First-principles data

According to rev-vdW-DF2, the conversion of adsorbed C5H4Et and one O adatom into the adsorbates cyclo[C(CHCH3)CHCHCHCH] and OH on Ru(10-11) has a transition-state C–H bond length for the bond being broken of 1.44 Å, a H-O bond length in the transition state (forming bond) of 1.35 Å, a magnitude of the imaginary vibrational wavenumber at the saddle point, slab kept rigid of 1447 cm^-1, a net charge on the adsorbate at the saddle point (Bader partitioning) of -1.21 e and an E_ZPE(TS) − E_ZPE(IS) of -0.13 eV. According to LAK ΔSCF on r2SCAN geometries, a random atom in a-Ga-Zn-O (cation ratio Ga:Zn = 1:2) (without defects) (remark: not checked against measurements; a learned potential made the glass) has a lowest Zn 2p core-level shift among 4 sites, relative to the mean Zn 2p binding energy of the defect-free film of -0.08 eV, an E_b(Zn 2p, highest of 4 sites) − E_b(Zn 2p, defect-free film mean) of 0.33 eV and a 1σ spread of the Zn 2p core-level binding-energy shift over 4 sites of 0.17 eV. At the transition-state theory on ωB97M-V//r2SCAN+rVV10 level, the reaction O-[C3H9Si]* + ZrCl4 → O-ZrCl3* + [C3H9Si]Cl at a full inhibitor layer of (dimethylamino)trimethylsilane (bound by SiMe3(NMe2) + H* → SiC3H9* + C2H7N; 2.8 per nm²) on amorphous SiO2 with 4.1 OH/nm² (1.45 nm² supercell, gas pressure 10 Pa) (remark: not checked against measurements; one patch of a glass that a learned potential made; the slab has a lower form; with estimated vibrations) shows a log10 of the net rate per site in s⁻¹ at 150 °C, ignoring competing reactions of -12.4, a log10 of the net rate per site in s⁻¹ at 250 °C, ignoring competing reactions of -10.3 and a log10 of the net rate per site in s⁻¹ at 350 °C, ignoring competing reactions of -8.8. At the scalar-relativistic r2SCAN level, the isolated neutral Ni–Kr diatomic system (head-on impact, CM-frame energies, lowest electronic state obtained) (remark: not checked against measurements) shows a distance of closest approach at 1000 eV of 0.582 Å and a distance of closest approach at 3000 eV of 0.4041 Å. At the B2GP-PLYP-D3(BJ)//ωB97X-D3(BJ) level, the gas-phase dissociative electron attachment e⁻ + GaCl2(OPh) → GaCl2 + OPh⁻ (remark: not checked against measurements) shows a thermodynamic threshold (T = 0 K) of 0.77 eV. According to ωB97M-V/C-PCM//B3LYP-D4, aqueous-phase scission of the silicon–oxygen bond in SiF3-OSi(OH)2F (a molecular model for SiO2) by HF (explicit solvation by 3 further H2O, 1 mol dm⁻³ etchant, by an associative mechanism) (remark: this method missed its lab check) has an activation free energy at 25 °C (largest rise from the reactants or any earlier minimum) of 31.2 kJ mol⁻¹ and a base-10 logarithm of the per-bond Eyring rate in s⁻¹ at 25 °C and an etchant concentration of 1 mol L⁻¹ of 7.3. At the scalar-relativistic r2SCAN level, the isolated neutral Ga–Cd diatomic system (lowest state identified, negative values mean the cadmium end is negative) shows a dipole moment μ at an interatomic distance of 0.7 Å of -2.02 D, a dipole moment μ at an interatomic distance of 0.8 Å of -1.41 D, a dipole moment μ at an interatomic distance of 0.9 Å of -0.62 D, a dipole moment μ at an interatomic distance of 1 Å of -0.80 D, a dipole moment μ at an interatomic distance of 1.1 Å of -0.32 D and a dipole moment μ at an interatomic distance of 1.2 Å of -0.08 D. At the r²SCAN level, an O atom (neighbours Ga at 1.86 Å (which has 4 O), In at 2.25 Å (4 O), Zn at 2.25 Å (4 O), In at 2.29 Å (6 O); 2.45 Å from the defect) at an O vacancy (charge 0; the missing O was bonded to 1 In, 1 Ga and 1 Zn; nearest metals Ga at 1.5 Å, In at 1.7 Å, Zn at 2.0 Å, Ga at 3.1 Å and Zn at 3.5 Å) in a-In–Ga–Zn–O with cation ratio In:Ga:Zn = 2:1:1 (remark: not checked against measurements; a learned potential made the glass; with the core hole its sign may differ) shows an initial-state O 1s core-level binding energy shift relative to the O average in the defect-free film of 0.40 eV and an initial-state O 1s core-level shift (CLS) from the same atom's binding energy in the pristine structure of 0.43 eV. At the transition-state theory on rev-vdW-DF2//r2SCAN+rVV10 level, the reaction O-H* + HfCl4 → O-HfCl3* + HCl at a full inhibitor layer of (dimethylamino)trimethylsilane (bound by SiMe3(NMe2) + H* → SiC3H9* + C2H7N; 2.5 per nm²) on amorphous Si2N2O with 1.7 NH2, 3.4 OH and 3.4 NH per nm² (1.18 nm² cell, gas at 10 Pa) (remark: not checked against measurements; from a constrained structure, not a true saddle; its edge-sharing tetrahedra may be unusually reactive; one patch of a glass that a learned potential made; the slab has a lower form; with estimated vibrations) shows a log10 of the net rate per site in s⁻¹ at 150 °C, ignoring competing reactions of -24.6, a log10 of the net rate per site in s⁻¹ at 250 °C, ignoring competing reactions of -20.2 and a log10 of the net rate per site in s⁻¹ at 350 °C, ignoring competing reactions of -17.2. At the RPBE level, the coincidence interface of RuAl(110) with Si-terminated 3C-SiC(111) (matched at 13:20 surface cells, rotated by 16.1°, SiC strained by 0.8% and -1.3%) (remark: not checked against measurements; an idealized interface) shows a work of separation for cohesive failure in the RuAl, leaving its interfacial layer bonded to the other side of 3.53 J m-2. According to rev-vdW-DF2, AlI2 adsorbate on Al3Ta(110), Al-terminated has a smallest bond length between Al of the adsorbate and Ta of the surface of 2.61 Å, a minimum Al(ads)-Al(surf) bond distance of 2.94 Å, a smallest bond length between I of the adsorbate and Al of the surface of 3.00 Å and an intra-adsorbate Al–I bond length of 2.63 Å. According to rev-vdW-DF2, bond scission in CH3NH* to give CH3* and NH* on ZrSi2(021) with Si termination (axis convention c < a < b) (remark: not checked against measurements) has an energy of reaction with all species adsorbed separately of -0.79 eV.